DFT results

[DFT-r2SCAN] CuRh(110) [I41/amd], 11.7-Å-thick slab: surface energy = 2.2 J/m2
[DFT-r2SCAN] TiZr2HfN4 [P3m1]: lattice constant a = 3.117 Å, lattice constant c = 10.77 Å